Computed values

Compound, Space group, Theory, Remark, Orientationally averaged effective hole mass (harmonic average) [mₑ]
ordered Sn0.25Si0.75O2, "Immm, orthorhombic", mBJ, -, 1.528
Li4Hf2MoWO12, "C2, monoclinic", DFT-PBE, doubtful, 2.110